The reaction O-H* + Mo(PhEt)2 → O-Mo(PhEt)(PhEt·H)* (Mo(PhEt)2 = bis(ethylbenzene)molybdenum) at a full inhibitor layer of butylphosphonic acid (bound by BuPO3H2 + OH* → PC4H10O3* + H2O; 3.4 per nm²), less one molecule per cell, on amorphous SiO$_{2}$ with 4.1×10¹⁴ OH/cm² (surface cell area 1.45 nm², p = 10 Pa) was studied in transition-state theory on rev-vdW-DF2//r2SCAN+rVV10 (remark: not checked against measurements; a spectator ligand has slipped on or left its metal; an unconfirmed saddle; one patch of a glass that a learned potential made; the slab has a lower form; with estimated vibrations), where its log10 of the site-normalised net rate (s⁻¹) at 150 °C, parallel reactions not considered equals -29.0, its log10 of the site-normalised net rate (s⁻¹) at 250 °C, parallel reactions not considered equals -23.8 and its log10 of the site-normalised net rate (s⁻¹) at 350 °C, parallel reactions not considered equals -20.3.

a freestanding (11-20)-oriented film of wurtzite ZnO (P63mc, 5 cation layers thick) (clean surface) was studied in HSE06 on r2SCAN+rVV10 geometries (remark: not checked against measurements; the k-mesh can miss a band edge), where its electron affinity from the bulk CBM, averaged over both surfaces equals 4.58 eV.

Within optB88-vdW//r2SCAN+rVV10, the reaction [C4H10O3P]H* + Hf(MeCp)2Me(OMe) → [C4H10O3P]Hf(MeCp)2(OMe)* + CH4 (Hf(MeCp)2Me(OMe) = methoxo(methyl)bis(methylcyclopentadienyl)hafnium) at a full inhibitor layer of butylphosphonic acid (bound by BuPO3H2 + OH* → PC4H10O3* + H2O; 3.3 per nm²) on amorphous HfO$_{2}$ with 6.7×10¹⁴ OH/cm² (simulation cell cross-section 1.19 nm²) (remark: not checked against measurements; one patch of a glass that a learned potential made; other bonds change too) is found to have a final-state energy with products adsorbed, relative to reactants at infinite separation of -1.50 eV and a reaction energy between isolated reactants and isolated products of -2.18 eV.

Ti2AlC MAX phase (P63/mmc) was studied in PBEsol + Boltzmann transport (remark: the same calculation in r2SCAN missed its lab check), where its electron mean free path in the a direction at 295 K, as the ρλ product over the electron-phonon resistivity equals 15.2 nm, its electron mean free path λ along c at 295 K, from the ρλ product and the phonon-limited resistivity equals 16.5 nm, its electron mean free path along [100], weighted by contribution to the current, at 295 K equals 15.9 nm and its current-weighted average electronic mean free path in the c direction at 295 K equals 17.0 nm.

Within r2SCAN+rVV10, wurtzite AlN with Ca on 4.17% of the cation sites and Ti on 4.17% of the cation sites (stress-free, one quasi-random Al44Ca2Ti2N48 cell) is found to have a V/N$_{cation}$ of 21.36 Å³, a c-to-a ratio of 1.591 and a ⟨u⟩ of 0.3833.

An O atom (bonded to 1 In and 2 Ga; 3.41 Å from the defect) at interstitial H (charge +1; as a hydroxyl; nearest metals Ga at 2.4 Å, In at 2.5 Å, Ga at 2.7 Å, Ga at 2.8 Å and In at 3.2 Å) in amorphous In-Ga-Zn oxide (In:Ga:Zn = 2:2:1) was studied in LAK on r2SCAN geometries (remark: such values missed their lab check; a learned potential made the glass; the sign means little, as η is near 1), where its ¹⁷O quadrupole coupling constant (C_Q) equals 3.82 MHz.

Within B3LYP-D4/C-PCM with no outer waters, aqueous-phase [Co(OH)$_{3}$(H$_{2}$O)]− (distorted tetrahedral, quartet) is found to have a shortest distance from Co to a coordinated hydroxide oxygen of 1.943 angstrom, a maximum Co–OH bond distance of 1.948 angstrom and a cobalt–water bond length of 2.186 angstrom.

Within r2SCAN, an O vacancy with added NH near the a-HfO$_{2}$/a-InGa$_{3}$Zn$_{2}$O$_{8}$ interface (in the amorphous InGa$_{3}$Zn$_{2}$O$_{8}$, 0.7 Å away from interface 1) (remark: one site in one model; a metastable level in HSE06; the glass itself may hold the carrier; the passivant doesn't stay bonded at the defect; the same calculation in HSE06 missed its lab check) is found to have an E(+1/0) − E$_{V}$, with E$_{V}$ of amorphous InGa$_{3}$Zn$_{2}$O$_{8}$ of 0.43 eV.

Within HSE06 on r2SCAN geometries, an O atom (bonded to 1 Ga and 2 Zn; 3.01 Å from the defect) at an O vacancy (charge +2; the missing O was bonded to 4 Zn; nearest metals Zn at 2.4 Å, Zn at 2.5 Å, Zn at 2.5 Å, Zn at 2.7 Å and Zn at 3.6 Å) in amorphous GaZnO_x (Ga/Zn = 1/5) (remark: such values missed their lab check; a learned potential made the glass) is found to have a ¹⁷O quadrupole coupling constant (C_Q) of -3.84 MHz.

(dimethylamino)trimethylsilane adsorbed on Si(100)-2×1:H, with a single H on every dimer atom (simulation cell cross-section 1.18 nm²) was studied in r2SCAN+rVV10, where its supercell dipole moment change due to adsorption, positive when the positive end points to the vacuum equals 0.13 e Å, its ZPE correction to the adsorption energy equals 0.01 eV and its harmonic entropy change of adsorption, ΔS$_{ads}$(250 °C, 1 bar) equals -169 J/(mol K).

polar orthorhombic (Pca21) Hf0.5Zr0.5O2 with Dy on 18.8% of the cation sites and compensating vacancies on 4.69% of the O sites (stress-free, one quasi-random Hf13Zr13Dy6O61 cell, single domain, axis 1 the long one and 3 along the polarization as counted from fluorite) was studied in LDA (remark: not checked against measurements; the polar phase is strongly distorted; a more distorted form of the stress-free polar phase is lower), where its second-order elastic constant C11 equals 309 GPa, its second-order elastic constant C22 equals 398 GPa, its second-order elastic constant C33 equals 379 GPa, its second-order elastic constant C23 equals 141 GPa, its second-order elastic constant C13 equals 112 GPa and its second-order elastic constant C12 equals 134 GPa.

Within RPBE, a single nitrogen adatom on a bare TiN(100) surface (remark: the same calculation in r2SCAN+rVV10 missed its lab check on barriers) is found to have a surface migration energy by the hopping mechanism, easiest direction of 0.661 eV.